Calculated properties

We ran GAM on the (110) surface of CaIrO3 (Cmcm) (6.0 Å film) (remark: doubtful) and found that its work function is 4.57 eV. We ran vdW-DF-C09 on the Cu2La2Mg (101) surface (No. 127) (5.2 Å slab) and found that its work function is 2.02 eV. When the (100) surface of SrAg5In (I-4m2) (10.8 Å film) is calculated with r²SCAN, the work function is 3.99 eV. We ran MGGAC on the HfZr2 (10-11) surface (No. 191) (10.0 Å slab) and found that its work function is 4.00 eV.